Calculated properties

## B₂SO₆ [Fdd2]
PBE0 results
theoretical minimum direct energy gap: 9.68 eV
ρ_calc: 2.76 g cm⁻³

## BaSrCaP₂ [Cmc2₁]
r2SCANh results
ΔHf: -1.3 eV/atom